Computed values

LAK run on CsRbSrSn₂S₄ (Cm) (remark: doubtful: it includes the strain energy of another functional's geometry) finished: E_mix (ref. Cs₂SrSn₂S₄ and Rb₂SrSn₂S₄, both C2/m) = 3.057 meV per atom